DFT results

- orthorhombic KBS$_2$ (space group Immm): r2SCAN+rVV10 density 2.15 g/cc, signed distance to the hull of all other phases (positive above) 71 meV atom⁻¹, E$_{coh}$ 4.29 eV/atom
- hexagonal LiBC (space group P6$_3$/mmc): PBE density 2.15 g/cc, E$_{coh}$ 5.62 eV/atom
- triclinic K$_2$Tl$_2$Al$_3$F$_{13}$ (space group P-1): r2SCAN+rVV10 density 4.49 g/cc, signed distance to the hull of all other phases (positive above) 32 meV atom⁻¹, E$_{coh}$ 4.84 eV/atom
- LiScW2O8 (space group P2): r2SCAN density 6.68 g/cc, signed distance to the hull of all other phases (positive above) 7 meV atom⁻¹, E$_{coh}$ 6.40 eV/atom
- rhombohedral TlNdTe$_2$ (space group R-3m): PBE density 6.76 g/cc, signed distance to the hull of all other phases (positive above) -46 meV atom⁻¹ [expt.: density = 6.9 g/cm³ (α-NaFeO2 type, X-ray density)]
- Sr2Pb2GdCu3O8 (space group P4/mmm): r2SCAN density 7.69 g/cc, E$_{coh}$ 4.88 eV/atom
- monoclinic U$_2$O$_5$(OH) (space group C2/m): r2SCAN+U density 6.64 g/cc, signed distance to the hull of all other phases (positive above) 46 meV atom⁻¹
- orthorhombic BaPbAu$_2$Se$_4$ (space group I222): r2SCAN+rVV10 density 7.49 g/cc, signed distance to the hull of all other phases (positive above) 104 meV atom⁻¹, E$_{coh}$ 3.68 eV/atom
- 1212-type TlBa2PrCu2O7: r2SCAN density 7.43 g/cc, signed distance to the hull of all other phases (positive above) -6 meV atom⁻¹
- orthorhombic Cs$_4$LaTaP$_4$ (space group I222): r2SCAN density 4.04 g/cc, signed distance to the hull of all other phases (positive above) 66 meV atom⁻¹, E$_{coh}$ 3.61 eV/atom
- tetragonal LaMoSbO$_6$ (space group P-42$_1$m): r2SCAN+rVV10 density 5.41 g/cc, signed distance to the hull of all other phases (positive above) 67 meV atom⁻¹, E$_{coh}$ 5.81 eV/atom
- tetragonal SrGa$_2$Se$_4$ (space group I-4): rev-vdW-DF2 density 4.71 g/cc